Task: estimate the r2SCAN shifted to the HSE06 gap result for Ca1 Ga1 La1 O4 (space group Pnma, no. 62).
Answer: n$_a$(589 nm) 1.85, refractive index along the b axis at 589 nm 1.84 and n$_c$(589 nm) 1.84

Task: estimate the r2SCAN+rVV10 shifted to the HSE06 gap result for Mg2 Na1 P2 Rb1 (space group P4mm, no. 99).
Answer: ordinary refractive index at 589 nm 2.86 and n$_c$(589 nm) 2.82

Q: What does r2SCAN shifted to the HSE06 gap give for S1 Se7 Y4 (space group P1, no. 1)?
A: The RI at 589 nm (vibration direction 11° from b) is 4.35, the refractive index at 589 nm at 3° to the c axis is 3.13 and the RI at 589 nm (vibration direction 11° from a) is 4.53.

Task: estimate the r2SCAN shifted to the HSE06 gap result for Ca3 O7 Zr2 (space group Cmcm, no. 63).
Answer: n$_a$(589 nm) 2.00, refractive index along the b axis at 589 nm 1.98 and n$_c$(589 nm) 1.95

Q: What does r2SCAN shifted to the HSE06 gap give for Ba1 F6 Ga1 K1 (space group P312, no. 149)?
A: The ordinary refractive index at 589 nm is 1.43 and the n$_c$(589 nm) is 1.42.

Task: estimate the r2SCAN+rVV10 shifted to the HSE06 gap result for NH4SbO2 (space group P21/c).
Answer: refractive index at 589 nm at 31° to the c axis 1.85, RI at 589 nm (vibration direction 28° from a) 1.99 and refractive index along the b axis at 589 nm 2.00

Q: What does r2SCAN+rVV10 shifted to the HSE06 gap give for Cl5 Li1 Tl1 Tm1 (space group C2/c, no. 15)?
A: The refractive index at 589 nm at 14° to the c axis is 1.78, the refractive index along the b axis at 589 nm is 1.84 and the RI at 589 nm (vibration direction 35° from a) is 1.85.

Q: What does r2SCAN shifted to the HSE06 gap give for F6 Na3 Nb1 O1 (space group P2$_1$2$_1$2$_1$, no. 19)?
A: The n$_a$(589 nm) is 1.62, the refractive index along the b axis at 589 nm is 1.54 and the n$_c$(589 nm) is 1.51.